First-principles data

formula  space group  system  functional  remark  result
zinc-blende GaAs  F-43m  N on As's site next to Sn on Ga's site, charge -1, atom: Sn with 3 As at 2.70 to 2.71 Å and 1 N at 2.80 Å, part of the defect  r2SCAN  -  ground-state Bader charge of Sn 0.67 e
ScAl  Pm-3m  vacancy-mediated migration of Sn, from substitutional Sn on the Sc sublattice plus an Sc vacancy, the most stable pair having Sn on an Al site  r2SCAN  -  Bader charge on Sn at the saddle point -1.73 e; μ(Sn) at the transition state 0 μ_B; transition-state relaxation volume 0.9 Å3; d_min(Sn-Sc) at the TS 2.81 angstrom; d_min(Sn-Al) at the TS 2.86 angstrom
hydroxylated wz-ZnO(0001) (5.6 μ-OH nm⁻²)  -  Sn atom (in I3Sn; bonded to 3 I, and to 2 O of the surface) of the adsorbed product of the step O-H* + SnI4 → O-SnI3* + HI, θ = 0.92 nm⁻²  r2SCAN on r2SCAN+rVV10 geometries  the slab has an unscreened polarization field; the product may have lower forms  ground-state Bader charge of Sn 1.83 e